Calculated properties

r2SCAN+rVV10 predicts that an antimony-for-selenium substitution (3-fold site) in rhombohedral Cd1 Pb1 Se2 (space group R3m, rhombohedral) (1 in 14) has a net spin magnetisation per cell of 1 Bohr magnetons and a max. atomic spin moment ms of 0.319 Bohr magnetons. r2SCAN+SOC gives the (010) surface of Hf3PTe3 (space group P21/m) (3.8 Å film) (remark: doubtful: it includes the strain energy of another functional's geometry) a surface formation energy of 0.83 J/m^2.